pentatitanium trisilicide (P63/mcm), 0.2 at.% Si-rich
functional: r2SCAN + dilute-defect thermodynamics
remark: this method missed its lab check on diffusion in compounds; a lower path may exist
effective activation energy at 300 °C of diffusion by the Si vacancy, formation plus migration (in the basal plane): 7.94 eV

zirconium disilicide (Cmcm), 0.2 at.% Zr-rich
functional: RPBE + dilute-defect thermodynamics
remark: the same calculation in r2SCAN missed its lab check on diffusion in compounds
effective activation energy at 300 °C of diffusion by the Si vacancy, formation plus migration (along c): 0.34 eV
effective activation energy at 300 °C of diffusion by the Zr antisite-vacancy pair, formation plus migration (along c): 1.77 eV
effective activation energy at 300 °C of diffusion by the Si interstitial, formation plus migration (along c): 4.74 eV

palladium monosilicide (Pnma), 0.2 at.% Si-rich
functional: r2SCAN + dilute-defect thermodynamics
remark: this method missed its lab check on diffusion in compounds
effective activation energy at 300 °C of diffusion by the Si vacancy, formation plus migration (along c): 2.65 eV
effective activation energy at 300 °C of diffusion by the Pd interstitial, formation plus migration (along c): 4.36 eV
effective activation energy at 300 °C of diffusion by the Si interstitial, formation plus migration (along c): 2.58 eV

palladium silicide (P-62m), 0.2 at.% Pd-rich
functional: r2SCAN + dilute-defect thermodynamics
remark: this method missed its lab check on diffusion in compounds; a lower path may exist; the crystal distorts easily, so it may depend on the cell
effective activation energy at 300 °C of diffusion by the Si vacancy, formation plus migration (in the basal plane): 2.53 eV
effective activation energy at 300 °C of diffusion by the Si antisite-vacancy pair, formation plus migration (in the basal plane): 5.40 eV
effective activation energy at 300 °C of diffusion by the Si interstitial, formation plus migration (in the basal plane): 4.78 eV

zirconium monosilicide (Cmcm), 0.2 at.% Zr-rich
functional: PBEsol + dilute-defect thermodynamics
remark: the same calculation in r2SCAN missed its lab check on diffusion in compounds
effective activation energy at 300 °C of diffusion by the Si vacancy, formation plus migration (along c): 1.21 eV
effective activation energy at 300 °C of diffusion by the Zr antisite-vacancy pair, formation plus migration (along c): 2.55 eV
effective activation energy at 300 °C of diffusion by the divacancy, formation plus migration (along c): 6.18 eV
effective activation energy at 300 °C of diffusion by the Si interstitial, formation plus migration (along c): 8.38 eV

LaSi2 (I41/amd), 0.2 at.% excess Si
functional: PBEsol + dilute-defect thermodynamics
remark: the same calculation in r2SCAN missed its lab check on diffusion in compounds
effective activation energy at 300 °C of diffusion by the Si vacancy, formation plus migration (along c): 1.77 eV
effective activation energy at 300 °C of diffusion by the La antisite-vacancy pair, formation plus migration (along c): 8.77 eV

TiSi2 (Fddd), 0.2 at.% excess Si, with a the shortest axis and c the longest
functional: r2SCAN + dilute-defect thermodynamics
remark: this method missed its lab check on diffusion in compounds
effective activation energy at 300 °C of diffusion by the Si vacancy, formation plus migration (along b): 3.94 eV
effective activation energy at 300 °C of diffusion by the Ti vacancy, formation plus migration (along b): 4.30 eV
effective activation energy at 300 °C of diffusion by the Si interstitial, formation plus migration (along b): 1.66 eV
effective activation energy at 300 °C of diffusion by the Ti interstitial, formation plus migration (along b): 7.03 eV

Zr2Si (I4/mcm), 0.2 at.% excess Zr
functional: PBEsol + dilute-defect thermodynamics
remark: the same calculation in r2SCAN missed its lab check on diffusion in compounds
effective activation energy at 300 °C of diffusion by the Si vacancy, formation plus migration (along c): 2.03 eV
effective activation energy at 300 °C of diffusion by the Zr vacancy, formation plus migration (along c): 6.53 eV
effective activation energy at 300 °C of diffusion by the Zr antisite-vacancy pair, formation plus migration (along c): 2.09 eV
effective activation energy at 300 °C of diffusion by the divacancy, formation plus migration (along c): 5.55 eV
effective activation energy at 300 °C of diffusion by the Si interstitial, formation plus migration (along c): 6.36 eV
effective activation energy at 300 °C of diffusion by the Zr interstitial, formation plus migration (along c): 5.39 eV

pentatungsten trisilicide (I4/mcm), 0.2 at.% W-rich
functional: PBEsol + dilute-defect thermodynamics
remark: the same calculation in r2SCAN missed its lab check on diffusion in compounds
effective activation energy at 300 °C of diffusion by the Si vacancy, formation plus migration (along c): 1.67 eV
effective activation energy at 300 °C of diffusion by the W vacancy, formation plus migration (along c): 3.60 eV
effective activation energy at 300 °C of diffusion by the Si interstitial, formation plus migration (along c): 5.65 eV

rhodium silicide (Pnma), 0.2 at.% Si-rich
functional: r2SCAN + dilute-defect thermodynamics
remark: this method missed its lab check on diffusion in compounds
effective activation energy at 300 °C of diffusion by the Si vacancy, formation plus migration (along a): 5.32 eV

HfSi2 (Cmcm), 0.2 at.% excess Si
functional: RPBE + dilute-defect thermodynamics
remark: the same calculation in r2SCAN missed its lab check on diffusion in compounds
effective activation energy at 300 °C of diffusion by the Si vacancy, formation plus migration (along a): 2.21 eV
effective activation energy at 300 °C of diffusion by the Hf antisite-vacancy pair, formation plus migration (along a): 6.02 eV
effective activation energy at 300 °C of diffusion by the Si interstitial, formation plus migration (along a): 3.72 eV

YSi (Cmcm), 0.2 at.% excess Y
functional: RPBE + dilute-defect thermodynamics
remark: the same calculation in r2SCAN missed its lab check on diffusion in compounds; a lower path may exist
effective activation energy at 300 °C of diffusion by the Si vacancy, formation plus migration (along a): 4.15 eV
effective activation energy at 300 °C of diffusion by the Si antisite-vacancy pair, formation plus migration (along a): 10.60 eV
effective activation energy at 300 °C of diffusion by the divacancy, formation plus migration (along a): 4.99 eV
effective activation energy at 300 °C of diffusion by the Si interstitial, formation plus migration (along a): 5.80 eV

dihafnium silicide (I4/mcm), 0.2 at.% Hf-rich
functional: RPBE + dilute-defect thermodynamics
remark: the same calculation in r2SCAN missed its lab check on diffusion in compounds; a lower path may exist
effective activation energy at 300 °C of diffusion by the Si vacancy, formation plus migration (in the basal plane): 6.24 eV
effective activation energy at 300 °C of diffusion by the Hf antisite-vacancy pair, formation plus migration (in the basal plane): 5.44 eV
effective activation energy at 300 °C of diffusion by the Si antisite-vacancy pair, formation plus migration (in the basal plane): 12.08 eV
effective activation energy at 300 °C of diffusion by the divacancy, formation plus migration (in the basal plane): 6.05 eV
effective activation energy at 300 °C of diffusion by the Hf interstitial, formation plus migration (in the basal plane): 6.34 eV
effective activation energy at 300 °C of diffusion by the Si interstitial, formation plus migration (in the basal plane): 7.99 eV

Rh2Si (Pnma), 0.2 at.% Si-rich
functional: r2SCAN + dilute-defect thermodynamics
remark: this method missed its lab check on diffusion in compounds; a lower path may exist
effective activation energy at 300 °C of diffusion by the Si vacancy, formation plus migration (along c): 6.41 eV
effective activation energy at 300 °C of diffusion by the Rh antisite-vacancy pair, formation plus migration (along c): 10.15 eV
effective activation energy at 300 °C of diffusion by the divacancy, formation plus migration (along c): 4.96 eV

iridium monosilicide (Pnma), 0.2 at.% Si-rich
functional: RPBE + dilute-defect thermodynamics
remark: the same calculation in r2SCAN missed its lab check on diffusion in compounds; the perfect crystal would probably distort at 0 K; the crystal distorts easily, so it may depend on the cell; may not be converged with the cell's size
effective activation energy at 300 °C of diffusion by the Si vacancy, formation plus migration (along b): 4.38 eV
effective activation energy at 300 °C of diffusion by the Ir antisite-vacancy pair, formation plus migration (along b): 8.35 eV
effective activation energy at 300 °C of diffusion by the Ir interstitial, formation plus migration (along b): 5.05 eV
effective activation energy at 300 °C of diffusion by the Si interstitial, formation plus migration (along b): 1.85 eV

hafnium monosilicide (Pnma), 0.2 at.% Si-rich
functional: RPBE + dilute-defect thermodynamics
remark: the same calculation in r2SCAN missed its lab check on diffusion in compounds
effective activation energy at 300 °C of diffusion by the Si vacancy, formation plus migration (along c): 6.70 eV
effective activation energy at 300 °C of diffusion by the Hf antisite-vacancy pair, formation plus migration (along c): 13.18 eV
effective activation energy at 300 °C of diffusion by the Si interstitial, formation plus migration (along c): 4.53 eV